- Si, H_i-Ag_Si, total magnetic moment 2 μB for q = 0 and 1 μB for q = -1: HISS (remark: the spin is unsure; such barriers missed their lab check, and real ones can be far lower) electron capture barrier from Marcus theory (initial charge state 0) 0.15 eV, Marcus barrier for valence-band hole capture by the -1 charge state 1.04 eV
- baddeleyite-type HfO2, Hg_Hf center, net spin moment: 1 μB for charge -3, 0 μB for charge -4, metastable defect configuration for charge -4: r²SCAN (remark: one charge is never the lowest (negative U); one vibration describes it poorly; the host also self-traps holes; from an extrapolated curve; such barriers missed their lab check, and real ones can be far lower) Marcus barrier for valence-band hole capture by the -4 charge state 0.91 eV
- β-Si3N4, Bi_Si center, net spin moment: 1 μB for charge 0, 0 μB for charge -1, metastable defect configuration for charge -1: DD-r2SCAN (remark: one charge is never the lowest (negative U); such barriers missed their lab check, and real ones can be far lower) electron capture barrier from Marcus theory (initial charge state 0) 1.92 eV, Marcus barrier for valence-band hole capture by the -1 charge state 1.61 eV
- α-quartz SiO2 (P3221), Mg on Si's site next to interstitial H, net spin 0 μB at charge +1 and 1 μB at charge 0, in a metastable form at charge 0: HISS (remark: it has rearranged away from the named sites; a lower electronic state was found; one vibration describes it poorly; such barriers missed their lab check, and real ones can be far lower) electron capture barrier from Marcus theory (initial charge state +1) 0.21 eV, classical hole trapping barrier from configuration-coordinate potential energy curves, defect charge 0 before capture 0.46 eV, Marcus barrier for valence-band hole capture by the 0 charge state 0.28 eV